First-principles data

| Formula | Space group | System | Method | Remark | Work function [eV] |
|---|---|---|---|---|---|
| Rh5Al | - | (101) film, about 11 Å thick ({331} on the underlying cubic axes), with Co for the outermost Rh | r²SCAN | doubtful | 4.4 |
| Cu5Al4(110) surface | I4/mmm | 11.1 Å film | r²SCAN | doubtful: the k-mesh, or the interpolation on it, may be too coarse | 4.5 |